Calculations on InGaAl3N5 [Imm2] with PBEsol yield a calculated direct band gap of 1.725 eV. Calculations on CaInCrF6 [P312] (on the lattice of CaInVF6) with PBEsol yield an average nearest-neighbor distance of 2.049 Å and a Cr-site bond length averaged over the 6 nearest neighbours of 1.919 Å. With HSE06, we obtain for ScAl5N6 [P-4m2] a calculated direct band gap of 3.976 eV. Calculations on LiZn2AlSe4 [I-42m] with PBEsol yield a conduction-band effective mass of 0.16 m_0. With PET-OMat-S+D3(BJ) (machine-learned potential), we obtain for MgAg2SiTe4 [I-42m] an enthalpy of formation of -0.19 eV/atom. Calculations on SrThBr6 [R-3] with r²SCAN yield a calculated direct band gap of 4.400 eV. Calculations on SrCu3O4 [Cmmm] with PBEsol+SOC yield a density of electronic states g(E) within roughly 0.2 eV on either side of the Fermi level of 0.326 states/eV per atom, a largest single-site spin moment (m_max) of 0.192 Bohr magnetons and a largest single-atom μ_orb (magnitude) of 0.010 Bohr magnetons. With r²SCAN+D3(BJ), we obtain for Ga3Al2P3Sb2 [Imm2] (-1% biaxial strain in the (001) plane) a mean atomic volume of 22.9 Å^3/atom.